Q: What does r2SCAN ΔSCF give for a Ga atom (neighbours O at 1.95, 1.97, 2.05, 2.07 and 2.07 Å; H at 1.70 Å; nearest metal Ga at 3.02 Å; 1.7 Å from the defect) at interstitial H (charge -1; as H on metal; nearest metals Ga at 1.7 Å, Zn at 1.8 Å, Ga at 2.9 Å, Zn at 2.9 Å and Ga at 3.2 Å) in amorphous InGaZnO4 (remark: not checked against measurements; a learned potential made the glass; usually not the lowest form at this charge; without the cell's charged background, about 0.2 eV higher per unit of positive charge)?
A: The Ga 2p core-level shift (CLS) from the mean Ga binding energy in the pristine film is -0.34 eV.